Computed values

MoO2Cl2 adsorbed on a full inhibitor layer of ethanol (bound by EtOH → C2H5O* + H*; 5.1 per nm²), less one molecule per cell, on bare C54-TiSi2(001) slab (1.57 nm² cell) was studied in transition-state theory on rev-vdW-DF2//r2SCAN+rVV10 (remark: not checked against measurements; the slab has a lower form; with estimated vibrations), where its Arrhenius activation energy E_a,des for desorption of the intact molecule, T = 400 °C equals 1.36 eV, its log10 of the molecular desorption rate constant in s⁻¹ at 250 °C equals 4.7, its log10 of the molecular desorption rate constant in s⁻¹ at 400 °C equals 7.7 and its log10 of the molecular desorption rate constant in s⁻¹ at 550 °C equals 9.5. Si(CH3)2(OH) adsorbed on Ru(0001) was studied in r2SCAN+rVV10//rev-vdW-DF2 (remark: the same calculation in rev-vdW-DF2 missed its lab check), where its E_form using CH4, SiH4, H2O and H2 gases as references equals -2.18 eV. Within PBE0-D3(BJ)//ωB97X-D3(BJ), the gas-phase dissociative electron attachment e⁻ + SbCl2(NMe2) → SbCl(NMe2)⁻ + Cl (remark: not checked against measurements) is found to have a thermochemical threshold E_th(0 K) of 2.02 eV. gaseous SOF (name: fluorooxosulfur) was studied in ωB97M-V//ωB97X-D3(BJ) (remark: not checked against measurements), where its VIE equals 10.01 eV, its adiabatic ionization potential equals 9.74 eV, its vertical electron affinity equals 0.99 eV and its anion VDE equals 1.63 eV.